MACE-MPA-0 (machine-learned potential) run on monoclinic Ni3Co2Fe in P2/m, (001) plane strained biaxially by +1.5%, remaining dimensions unchanged finished: energy relative to the unstrained cell = 7.383 meV/atom, mean in-plane stress, positive in tension = 6.790 GPa
PET-OMat-S (machine-learned potential) run on MoSSe, 2D slab, +2% equibiaxial in-plane strain finished: energy relative to the unstrained cell = 10.69 meV/atom, mean in-plane stress, positive in tension = 2.715 N/m
GFN1-xTB (tight binding) run on monoclinic VTi2CrC4 in C2/m, (100) plane strained biaxially by -0.8% finished: energy relative to the unstrained cell = 0.692 meV/atom, mean in-plane stress, positive in tension = -3.390 GPa
DFT (PBE) run on monoclinic GeSi2N4 in P2_1/m, (100) plane strained biaxially by +1% finished: energy relative to the unstrained cell = 2.856 meV/atom, mean in-plane stress, positive in tension = 4.160 GPa
PET-MAD-S 1.6 (machine-learned potential) run on cubic InCa in Pm-3m, ε_[111] = -2%, uniaxial finished: energy relative to the unstrained cell = 3.222 meV/atom, uniaxial stress, positive in tension = -1.912 GPa
DFT (PBEsol) run on orthorhombic ordered Hf0.5Zr0.25Ti0.25O2 in C222, [001] axis strained by +1.6%, remaining dimensions unchanged finished: energy relative to the unstrained cell = 2.732 meV/atom, uniaxial stress, positive in tension = 4.357 GPa
PET-OMat-S (machine-learned potential) run on orthorhombic FeMnCs2S4 in Imm2, (001) plane strained biaxially by -3%, remaining dimensions unchanged (remark: not the ground state) finished: energy relative to the unstrained cell = 5.643 meV/atom, mean in-plane stress, positive in tension = -1.144 GPa
DFT (LDA) run on zinc-blende GeC, ε_[111] = +1.2%, uniaxial (remark: doubtful: it includes the strain energy of another functional's geometry) finished: energy relative to the unstrained cell = 8.523 meV/atom